{"formula": "2-atom Ru cluster on TiN(111) capped by 1 ML F occupying the N sites of the following layer", "case": "lowest form found, including any reaction with the surface", "xc": "RPBE", "remark": "the same calculation in r2SCAN+rVV10 missed its lab check; it reacts with the surface, and a lower structure may well be missing; an idealized termination", "−E_form per atom of the adsorbed cluster, relative to isolated adatoms (positive = stable) [eV]": 1.15, "energy per atom relative to the bulk metal [eV]": 2.90, "Eb/n relative to isolated gas-phase atoms (positive = bound) [eV]": 3.07}
{"formula": "amorphous In-Zn oxide (In:Zn = 1:1)", "case": "In atom (bonded to 6 O; 2.73 Å from the defect) at an O vacancy holding one H (charge -1; as H on metal; the missing O was bonded to 2 In and 1 Zn; nearest metals In at 1.6 Å, In at 1.8 Å, Zn at 2.3 Å, In at 3.2 Å and In at 3.3 Å)", "xc": "r2SCAN", "remark": "such values missed their lab check, which had only other elements; a learned potential made the glass; the structure isn't a minimum in HSE06; it may ionize in a larger cell; metals trap two of the electrons, and in HSE06 such forms are almost never as stable as charge +1", "quadrupole coupling constant C_Q of ¹¹⁵In [MHz]": 101, "EFG asymmetry parameter η": 0.71}
{"formula": "the gas-phase dissociation CoF3⁻ → CoF2 + F⁻", "xc": "ωB97M-V//ωB97X-D3(BJ)", "remark": "not checked against measurements", "dissociation energy at 0 K [eV]": 3.43}
{"formula": "3C-SiC", "sg": "F-43m", "case": "Si on C's site, in its lowest form at each charge", "xc": "r2SCAN", "remark": "not checked against measurements", "trap level Et − Ev (0/+) [eV]": 0.10, "pressure coefficient of ε(+1/0) − EV [meV/GPa]": 5, "rate of change with pressure of EC − ET for the (+1/0) level [meV/GPa]": -8}
{"formula": "amorphous In-Ga-Zn oxide (In:Ga:Zn = 10:1:1)", "case": "O atom (bonded to 3 In; 3.19 Å from the defect) at interstitial H (charge -1; as a hydroxyl; nearest metals Zn at 2.5 Å, In at 2.6 Å, In at 2.7 Å, In at 3.4 Å and In at 3.6 Å)", "xc": "LAK on r2SCAN geometries", "remark": "such values missed their lab check; a learned potential made the glass; it may ionize in a larger cell; metals trap two of the electrons, and in HSE06 such forms are almost never as stable as charge +1; includes a lasting rearrangement of the glass", "¹⁷O quadrupolar coupling constant C_Q [MHz]": 4.39}
{"formula": "a Si dangling bond (backed by two N and one O) near the interface of Si4O5N2 on Si(001)", "case": "1.9 Å into the amorphous Si4O5N2 from interface 1, total charge 0, reaction: Si-H + H2O → Si-OH + H2", "xc": "RPBE", "remark": "one path at one site in one model; not checked against measurements", "barrier for the forward reaction [eV]": 1.94, "activation energy of the reverse reaction [eV]": 2.35, "reaction energy [eV]": -0.40}
{"formula": "a-SiO2 surface with OH coverage of 4.1 nm⁻²", "case": "etch step (*O)SiF3 + H2(g) → *OH + SiHF3(g) (H2 breaking the last Si-O back bond; once the site has reacted with 2 HF), at the Si that starts bonded to F at 1.56, F at 1.57, F at 1.57 and O at 1.60 Å, whose 1.60 Å bond breaks, 1.45 nm² cell", "xc": "r2SCAN+rVV10", "remark": "not checked against measurements; a better way to the gas may need less; one patch of a glass that a learned potential made; one site of one small amorphous model; the surface is metastable, as it has a lower form", "desorption energy of the gas-phase product [eV]": 0.46}
{"formula": "CH3CC adsorbed on Ru(10-15)", "xc": "RPBE//rev-vdW-DF2", "remark": "the same calculation in rev-vdW-DF2 missed its lab check", "ΔEf [CH4(g)/H2(g) reference] [eV]": 2.74}
{"formula": "hexagonal wurtzite Al0.75Sc0.25N having Be on 18.8% of its cation sites and compensating vacancies on 6.25% of its N sites", "case": "stress-free, one quasi-random Al27Sc12Be9N45 cell, single domain", "xc": "r2SCAN+rVV10", "remark": "this method missed its lab check", "piezoelectric coefficient d33 [pm/V]": 27.6, "piezoelectric coefficient d31 [pm/V]": -9.9, "piezoelectric coefficient d15 [pm/V]": -1.1, "d33,f (clamped film, along c) [pm/V]": 14.27}
{"formula": "pristine tungsten (110) substrate", "case": "F atom (in F5Mo; bonded to Mo, and to W of the surface; one of 4 alike) of the adsorbed product of the step MoF6 → MoF5* + F*, coverage 0.88 per nm²", "xc": "PBEsol ΔSCF on r2SCAN+rVV10 geometries", "remark": "not checked against measurements; the product may have lower forms", "F 1s CLS vs. Mo-bonded F in gas-phase MoF6 (WF of the adsorbate-free surface added) [eV]": -3.94}
{"formula": "gaseous SiMe3(NHSiMe3)", "case": "name: hexamethyldisilazane (HMDS)", "xc": "ωB97M-V//ωB97X-D3(BJ)", "remark": "not checked against measurements", "vertical IE [eV]": 8.75, "adiabatic ionization energy (AIE) [eV]": 8.27}
{"formula": "bare α-Al2O3(0001)", "case": "ordered monolayer of the amine C4H11N (R-NH2 → RNH2*, R = butyl), 3.41 molecules per nm², 2 per cell", "xc": "rev-vdW-DF2", "remark": "this kind of calculation missed its lab check; such changes were mostly too negative", "coating-induced vacuum level shift without band bending [eV]": -2.27}